## C22H28I2N4O2PtS2 (P-1, #2)
r2SCAN with spin–orbit coupling results
r²SCAN bandgap including SOC: 2.17 eV

## PbYbF7 (P21)
DFT-r2SCAN results
magnetization: 0.086 T

## Y2AgGa2 (C2/m)
DFT-r2SCAN results
formation energy from the elements: -0.62 eV per atom

## NbTa2Sb (Ama2, #40)
DFT-r2SCAN results
volume: 18.3 A^3/atom

## SnAg2TeSe2 (Cmc2_1, #36)
r2SCAN+rVV10 results
DOS-weighted average of E − E_VBM over occupied Te 5s states: -11.61 eV
occupation n_5p per Te atom: 4.4
DOS-weighted average of E − E_VBM over occupied Te 5p states: -3.00 eV
occupation n_4p per Se atom: 4.7
DOS-weighted average of E − E_VBM over occupied Se 4p states: -2.89 eV

## La2Rh3ZnSb4 (P-4m2)
DFT-r2SCAN results
shortest Rh–Sb distance: 2.60 Å
shortest Zn–Sb distance: 2.70 Å
shortest La–Sb distance: 3.46 Å

## PdNiLaGe2 (P4/nmm, #129)
DFT-r2SCAN results
calculated Eg: 0.00 eV

## Sr3Te4O11 (P-1, #2)
DFT-r2SCAN results
formation energy from the elements: -1.96 eV per atom

## NbInCoS3 (P2_1/m, #11)
DFT-HSE06 results
calculated Eg: 0.70 eV

## Pd3NiNa4O8 (C2/m, #12)
r2SCAN+U results
volume: 11.2 A^3/atom

## pseudobrookite cobalt dititanate
r2SCAN+U shifted to the HSE06 gap results
n (E ∥ a, λ = 589 nm): 2.26
refractive index n along [010] at λ = 589 nm: 2.38
refractive index nc at 589 nm: 2.25

## Ga3K (I-4m2, #119)
DFT-r2SCAN results
CBM effective mass: 0.80 mₑ

## ThV2O7·2H2O (P-1)
r2SCAN with spin–orbit coupling results
spin-orbit-induced spin splitting in the valence band: 0.00 meV
linear-in-k valence-band spin-splitting parameter: 0.00 eV Å
spin splitting of the conduction band: 0.00 meV
spin-splitting parameter α of the conduction band: 0.00 eV Å

## CsVS3 (P-1)
r2SCAN+rVV10 results
E(VB) − E(VB−1) in the spin channel of the valence-band maximum: 0.26 eV

## Ca3BCNCl2 (Pnma, #62)
DFT-r2SCAN results
energy separation between the two highest valence bands: 0.00 eV

## Al4AuAg3Sr2 (P-4m2, #115)
DFT-r2SCAN results
11 component of the elastic stiffness tensor in Voigt notation: 109 GPa
12 component of the elastic stiffness tensor in Voigt notation: 29.0 GPa
13 component of the elastic stiffness tensor in Voigt notation: 58.4 GPa
33 component of the elastic stiffness tensor in Voigt notation: 87.7 GPa
44 component of the elastic stiffness tensor in Voigt notation: 30.7 GPa
66 component of the elastic stiffness tensor in Voigt notation: 22.4 GPa